Computed values

crystal & space group & case & theory & true compressive stress at 24% compression [GPa] & true compressive stress at 26% compression [GPa] & true compressive stress at 28% compression [GPa] \\
\hline
CdTe & F-43m & in compression along [100], other stresses relaxed & RPBE & 2.88 & 3.04 & 3.23 \\